Simulation summary

trigonal W₃MoB₈ (P3m1), +1.6% uniaxial deformation along [0001], cell otherwise fixed
functional: MACE-MPA-0 (machine-learned potential)
energy relative to the unstrained cell: 4.373 meV/atom
uniaxial stress, positive in tension: 9.232 GPa

monoclinic Ag₄CuInSn₂ (Pm), -3% (010) biaxial strain, out-of-plane dimension fixed
functional: PET-OMat-S (machine-learned potential)
energy relative to the unstrained cell: 16.10 meV/atom
mean in-plane stress, positive in tension: -4.698 GPa

orthorhombic TiSn₃O₈ (Immm), -3% uniaxial strain parallel to [100]
functional: PET-MAD-S 1.6 (machine-learned potential)
energy relative to the unstrained cell: 11.48 meV/atom
uniaxial stress, positive in tension: -10.57 GPa

orthorhombic MgZrTiO₅ (Amm2), [100]–[010] shear strain: +1.5%
functional: CHGNet 0.3.0 (machine-learned potential)
energy relative to the unstrained cell: 0.500 meV/atom
shear stress: 0.829 GPa

rhombohedral AgMn₄O₈ (R-3m), +2.4% uniaxial strain parallel to [11-20]
functional: MACE-MPA-0 (machine-learned potential)
energy relative to the unstrained cell: -2.483 meV/atom
uniaxial stress, positive in tension: 2.536 GPa

Sb2Te3, sheet, -1% biaxial strain in its plane
functional: PET-OMat-S (machine-learned potential)
energy relative to the unstrained cell: 1.353 meV/atom
mean in-plane stress, positive in tension: -0.665 N/m

SnGe3 (P3m1), +4.5% shear strain between [1-100] and [0001]
functional: MACE-MPA-0 (machine-learned potential)
energy relative to the unstrained cell: 4.683 meV/atom
shear stress: 1.257 GPa

perite (PbBiO₂Cl), -1% isotropic strain within the (100) plane
functional: PBE
energy relative to the unstrained cell: 1.335 meV/atom
mean in-plane stress, positive in tension: -1.053 GPa

rhombohedral Fe₃SnGe (R3m), -0.75% isotropic strain within the (0001) plane
functional: MACE-MPA-0 (machine-learned potential)
energy relative to the unstrained cell: 1.327 meV/atom
mean in-plane stress, positive in tension: -1.931 GPa

trigonal Ga₃PAs₂ (P3m1), +1.5% isotropic strain within the (0001) plane
functional: GFN1-xTB (tight binding)
energy relative to the unstrained cell: 3.953 meV/atom
mean in-plane stress, positive in tension: 1.782 GPa

rhombohedral Ge₃SiO₈ (R-3), +2.4% (0001) biaxial strain, out-of-plane dimension fixed
functional: PBEsol
energy relative to the unstrained cell: 18.01 meV/atom
mean in-plane stress, positive in tension: 14.16 GPa

monoclinic SiO₂ (C2), +2% isotropic strain within the (001) plane
functional: LDA
energy relative to the unstrained cell: 4.266 meV/atom
mean in-plane stress, positive in tension: 2.080 GPa

Ca2AgSn (Amm2), +2.4% biaxial strain in the (100) plane
functional: PBEsol
energy relative to the unstrained cell: 5.923 meV/atom
mean in-plane stress, positive in tension: 1.576 GPa

KNaAl2Te4 (I422), +3% uniaxial strain along [001]
functional: r²SCAN
energy relative to the unstrained cell: 5.852 meV/atom
uniaxial stress, positive in tension: 2.006 GPa

trigonal MnFeNi (P3m1), -1.5% uniaxial strain parallel to [0001]
functional: MEAM (force field)
energy relative to the unstrained cell: 1.707 meV/atom
uniaxial stress, positive in tension: -3.104 GPa

hexagonal SiGe (P-6m2), -1.5% (10-10) biaxial strain, out-of-plane dimension fixed
functional: Tersoff (force field)
energy relative to the unstrained cell: 6.567 meV/atom
mean in-plane stress, positive in tension: -3.403 GPa